First-principles data

WC run on tetragonal Ca2Ir2In(100) surface (P4/mbm), 13.7 Å slab finished: workfunction = 3.0 eV
rev-vdW-DF2 run on Nb4Sn3 (I4/mmm), (101) surface, 3.5 Å film finished: workfunction = 4.0 eV
r²SCAN run on orthorhombic Mn3P(001) surface (Cmcm), 5.2 Å slab (remark: not the ground state) finished: workfunction = 3.9 eV
GGA-PBEsol run on AuBiTe, (001)-oriented slab, thickness ≈ 10 Å, indices referred to the ordered cell, As substituted for the outermost Bi finished: workfunction = 4.7 eV
WC run on Pd2Au4In3, (001)-oriented slab, thickness ≈ 8 Å, indices referred to the ordered cell, Sn substituted for the outermost In finished: workfunction = 4.6 eV
r²SCAN run on tetragonal YCo2Ge2(100) surface (I4/mmm), 5.8 Å slab finished: workfunction = 4.2 eV
GGA-PBEsol run on Sc5S6 (C2/m), (010) surface, 16.3 Å film finished: workfunction = 3.5 eV
HSE run on tetragonal ScZrInGa(110) surface (P4mm), 8.7 Å slab finished: workfunction = 3.8 eV
DFT-LDA run on rhombohedral SbSe2 (R-3m), two-dimensional structure, number of layers: 1 finished: workfunction = 5.4 eV
MS-PBEl run on rhombohedral RuPt(11-20) surface (R-3m), 5.4 Å slab finished: workfunction = 4.9 eV
SG4 run on monoclinic Ca3Cu4Si2(010) surface (C2/m), 4.0 Å slab finished: workfunction = 3.0 eV
HSE run on hexagonal Y3PdIn2Al3(10-10) surface (P-62m), 18.5 Å slab finished: workfunction = 3.6 eV
r²SCAN run on tetragonal IrPtGe4(110) surface (I41/amd), 6.3 Å slab finished: workfunction = 4.7 eV
r2SCAN+D3(BJ)-ATM run on monoclinic Ag2Zn8Ga(100) surface (C2/m), 20.1 Å slab finished: workfunction = 4.2 eV
HSE run on tetragonal Ti2RuNi2Al5(110) surface (P4/mmm), 8.2 Å slab finished: workfunction = 4.5 eV
HISS run on monoclinic SrZnSn2(110) surface (P21/m), 9.8 Å slab (remark: doubtful: the cells may differ in a second way, such as a distortion that only some of them made, so their differences needn't come from the stated change) finished: workfunction = 3.7 eV
r²SCAN run on tetragonal Pd5Cu4(110) surface (I4/mmm), 11.4 Å slab finished: workfunction = 4.9 eV
WC run on GaAlGe, (110)-oriented slab, roughly 11 angstroms thick, using the ordered phase's crystallographic axes finished: workfunction = 4.2 eV
r2SCAN+rVV10 run on tetragonal MoNi2Zn(110) surface (P4/mmm), 11.1 Å slab finished: workfunction = 4.5 eV
HSE12s run on orthorhombic Mg3Pd3Ga2(001) surface (Cmcm), 13.1 Å slab finished: workfunction = 4.3 eV
HSE run on Pt2PdIn4, (10-11) film, about 7 Å thick (on the ordered crystal's own axes), with Mg for the outermost In finished: workfunction = 3.7 eV
HSE12s run on Zr5In (Cmmm), (100) surface, 6.6 Å film finished: workfunction = 3.7 eV
BLYP run on Ca3NiAl3Si2 (P-62m), (10-10) surface, 5.9 Å film finished: workfunction = 2.4 eV
PBEsol+SOC run on NaCl-type neptunium monosulfide(001) surface, 8.1 Å slab finished: workfunction = 2.8 eV